We ran GW (G0W0@r2SCAN) on MgCdSeTe (#160) (biaxial ε∥ = +2%, (10-10) plane) and found that its theoretical minimum direct band gap is 1.937 eV.
When ordered Zr0.2Ti0.8Se2 (#164) is calculated with rVV10, the V/N is 23.1 Å^3/atom.
We ran DFT-PBEsol on Na2NiCl5 (#107) (remark: doubtful: it relaxed to a cell whose proportions differ from the given one's by over 8%) and found that its electron effective mass m* is 1.25 m₀.
We ran DFT-r2SCAN on Zr2C (#164) (at the lattice parameters of Ti2C) and found that its mean distance to the closest neighbouring atom is 2.180 angstrom and its average Zr-site bond length (3 nearest neighbors) is 2.180 angstrom.